formula, symmetry, system, functional, remark, result
Re, P63/mmc, "freestanding 0.89 nm (0001) film, 4 atomic layers", r2SCAN, this method missed its lab check on elements' work functions, Φ 5.09 eV
Al3Hf, I4/mmm, "freestanding 1.41 nm (112) film, D022 structure, 6 atomic layers", r2SCAN, this method missed its lab check on elements' work functions, Φ 3.99 eV
NbAs, I41md, "free-standing 1.13 nm thick (112) film, 10 atomic layers, unlike faces with the top one Nb-terminated, with 3.2 N atoms/nm² adsorbed in an ordered layer on the top face", PBEsol on rescaled r2SCAN geometries, this method missed its lab check on elements' work functions, average work function of the top and bottom surfaces 4.73 eV
NiSi, Pnma, "free-standing [010] NW (diameter 2.04 nm), 92 atoms per repeat, as Ni46Si46", PBEsol on rescaled r2SCAN geometries, this method missed its lab check on elements' work functions, Φ 4.74 eV
initially clean (100) surface of cubic TaN after 1.3 N per nm² were each replaced by 2 O, -, 0.77 nm² cell, r2SCAN+rVV10, "a rebuilt layer, which a real surface needn't reach; r2SCAN+rVV10's magnetism here may be an artefact; the starting surface has a lower form", electron work function 3.89 eV; work function change relative to the unmodified surface 0.77 eV
"initially bare Nb(110), after adsorbing 13.0 Br per nm²", -, 0.92 nm² cell, RPBE//r2SCAN+rVV10, "a rebuilt layer, which a real surface needn't reach; r2SCAN+rVV10 missed its lab check on level shifts", electron work function 4.61 eV; work function change relative to the unmodified surface 0.22 eV
"adsorbed NH2 layer on ZrAl3(110) (D0₂₃ structure, Al-terminated)", -, 1.47 nm² cell, rev-vdW-DF2, "the surface itself rearranges; may be far too high, as forms that rebuild the surface were set aside", φ (coverage 12.2 nm⁻²) 2.12 eV; layer-averaged Bader charge of the adsorbates at a surface density of 12.2 nm⁻² -0.90 e; φ (coverage 14.3 nm⁻²) 2.38 eV; layer-averaged Bader charge of the adsorbates at a surface density of 14.3 nm⁻² -0.87 e; φ (coverage 16.3 nm⁻²) 2.32 eV; layer-averaged Bader charge of the adsorbates at a surface density of 16.3 nm⁻² -0.85 e
CoSi, P213, "freestanding 0.76 nm (111) film, 12 atomic layers, unlike faces with the top one Co-terminated and cut 0.71 Å above the next Si layer, with 3 N atoms/nm² adsorbed in an ordered layer on the top face", r2SCAN, "this method missed its lab check on elements' work functions; magnetic here, unlike the bulk, perhaps spuriously", average work function of the top and bottom surfaces 5.15 eV
restructured form of adsorbate-free C54-TiSi2(001) after adsorbing 0.6 F per nm², -, 1.57 nm² cell, rev-vdW-DF2//r2SCAN+rVV10, "a rebuilt layer, which a real surface needn't reach", electron work function 4.62 eV; work function change relative to the unmodified surface 0.04 eV
AlMo3, Pm-3n, "free-standing [110] NW (diameter 0.81 nm), 24 atoms per repeat, as Al6Mo18", RPBE on rescaled r2SCAN geometries, this method missed its lab check on elements' work functions, Φ 3.47 eV
Cu2Al3, P-3m1, "free-standing 0.74 nm diameter [2-1-10] nanowire, 12 atoms per repeat, as Al7Cu5", PBEsol on rescaled r2SCAN geometries, this method missed its lab check on elements' work functions; partly reconstructed from the ideal cut; may not be converged in k-points, Φ 4.25 eV
one cesium atom on an unsupported 1T-phase TiS2 monolayer with one sulfur vacancy on the upper side, -, "where it lands from above, in a periodic sheet of 47 atoms", r2SCAN+rVV10, -, work function of the atom-bearing side 4.57 eV